Computed values

Q: What does HSE03 give for cubic rubidium vanadium telluride (Rb3VTe4) (I-43m)?
A: The computed band gap is 1.34 eV.

Q: What does r2SCAN+rVV10 give for cubic chromium gallium phosphide (Cr6GaP) (Pm-3)?
A: The electronic DOS in a window of about ±0.2 eV centered on the Fermi energy is 0.616 states/eV per atom.

Task: estimate the HSE06 result for tetragonal EuCu2Ga2 intermetallic (P4/nmm).
Answer: computed band gap 0.00 eV

Q: What does DD-RSH-CAM give for tetragonal Ag1 Ba2 Cu1 F2 Te2 (P-4m2)?
A: The computed band gap is 2.89 eV.

Task: estimate the r²SCAN result for cubic NpCo2 intermetallic (Fd-3m).
Answer: electronic DOS in a window of about ±0.2 eV centered on the Fermi energy 1.568 states/eV per atom

Task: estimate the HSE06 result for rhombohedral rubidium potassium lithium arsenide (RbK4LiAs2) (R-3m).
Answer: formation energy per atom -0.42 eV/atom

Q: What does PET-OMAD-S+D3(BJ) (machine-learned potential) give for rhombohedral Al4 As4 Hg1 Se1 (R3m)?
A: The formation energy per atom is -0.32 eV/atom.

Task: estimate the mBEEF result for PbSi6C3 (R3m) (remark: doubtful: it includes the strain energy of another functional's geometry).
Answer: formation energy per atom 0.23 eV/atom

Task: estimate the PBEsol result for trigonal titanium platinum silicide (TiPt2Si6) (P-3m1).
Answer: cell volume per atom 15.9 Å^3/atom

Q: What does optB88-vdW give for HfZrCN (P4mm)?
A: The electronic DOS in a window of about ±0.2 eV centered on the Fermi energy is 0.210 states/eV per atom.

Q: What does r2SCAN+D3(BJ)-ATM give for tetragonal vanadium palladium silicide (VPd5Si) (P4/mmm)?
A: The formation energy per atom is -0.50 eV/atom.

Q: What does r²SCAN give for tetragonal InBi intermetallic (P4/nmm) ((100) in-plane biaxial strain of +4.5%)?
A: The mean in-plane stress σ_∥ (positive = tensile) is 1.660 GPa.

Task: estimate the PBEsol+DMFT result for trigonal Cr1 S1 Se1 (P3m1) (in the unit cell of VSeS).
Answer: largest local d moment surviving at long times in the paramagnet 2.338 Bohr magnetons and largest unscreened (instantaneous) d-shell local moment 2.833 Bohr magnetons

Q: What does rev-vdW-DF2 give for monoclinic As1 F1 O1 (P2_1) (initial structure: P1)?
A: The shortest As nearest-neighbor distance is 1.809 angstrom.

Q: What does LDA give for hexagonal potassium lutetium telluride (KLuTe2) (P6_3/mmc)?
A: The cell volume per atom is 32.0 Å^3/atom.

Task: estimate the r2SCAN+D4 result for C14H10Ga2Cl4O4 (P-1).
Answer: cell volume per atom 13.2 Å^3/atom